Simulation summary

r2SCAN+rVV10 predicts that Au2YBaSb2 (space group P-3m1) has a distance between the nearest gold and antimony atoms of 2.72 Å, a distance between the nearest yttrium and gold atoms of 3.12 Å and a distance between the nearest barium and antimony atoms of 3.52 Å.

r2SCAN meta-GGA predicts that CuLi2SiS4 (space group Pmn21) has a distance between the nearest silicon and sulfur atoms of 2.11 Å, a distance between the nearest copper and sulfur atoms of 2.24 Å and a distance between the nearest lithium and sulfur atoms of 2.36 Å.

r2SCAN meta-GGA gives Zn8Pt2Ir (space group Immm) a distance between the nearest iridium and zinc atoms of 2.57 Å, a distance between the nearest platinum and zinc atoms of 2.58 Å and a minimum Zn–Zn interatomic distance of 2.63 Å.

r2SCAN+U gives TlCdMoF6 (space group P-31c) a distance between the nearest molybdenum and fluorine atoms of 2.07 Å, a distance between the nearest cadmium and fluorine atoms of 2.25 Å and a distance between the nearest thallium and fluorine atoms of 2.78 Å.